Task: estimate the PET-OMAD-S (machine-learned potential) result for RuNb₂ (space group I4/mmm, #139).
Answer: Hill shear modulus 56.14 GPa, isotropic Young's modulus in the Voigt–Reuss–Hill (VRH) scheme 154.4 GPa, elastic constant C11 270.9 GPa, elastic constant C12 201.4 GPa, elastic constant C13 153.6 GPa and elastic constant C33 296.6 GPa

Task: estimate the r²SCAN result for Zn₃HgS₂Te₂ (space group R3m, #160) (remark: doubtful: two programs disagree under PBEsol).
Answer: unit cell dimension c 41.19 Å

Q: What does EAM (force field) give for Al₅CuCo (space group R3m, #160) (remark: doubtful: it relaxed to a cell whose proportions differ from the given one's by over 8%)?
A: The lowest optical phonon frequency at Γ (imaginary shown as negative) is 50.88 1/cm.

Q: What does rev-vdW-DF2 give for ordered SnTe₀.₂₅S₁.₇₅ (space group R3m, #160) (on the lattice of Mo4TeS7)?
A: The electronic DOS in a window of about ±0.4 eV centered on the Fermi energy is 0.394 states/eV per atom.

Q: What does r²SCAN give for AlGa₅As₄Sb₂ (space group P3m1, #156) (-1.2% biaxial strain in the (0001) plane)?
A: The lattice parameter a is 4.058 Å, the unit cell dimension c is 20.44 Å, the mass per unit volume is 5.233 g/cm³, the mean NN distance is 2.481 Å, the minimum first-shell distance around Al is 2.471 Å and the distance from Al to its farthest first-shell neighbor is 2.672 Å.

Task: estimate the LDA result for C10H8BrN3O2 (space group P21/m).
Answer: theoretical Eg (direct) 2.304 eV

Task: estimate the r²SCAN result for TiCr₂NiO₆ (space group R3, #146).
Answer: elastic constant C33 328.9 GPa, elastic constant C44 115.3 GPa, maximum local spin moment 2.590 Bohr magnetons, Poisson's ratio from the Hill-averaged bulk and shear moduli 0.297, aggregate compressional wave velocity VP 8.364 km s⁻¹ and transverse wave speed cT in a polycrystalline solid 4.494 km s⁻¹

Q: What does r²SCAN give for InAl4P4As (space group I-4)?
A: The lattice parameter a is 8.838 Å, the unit cell dimension c is 5.598 Å, the mass per unit volume is 3.202 g/cm³ and the mean NN distance is 2.394 Å.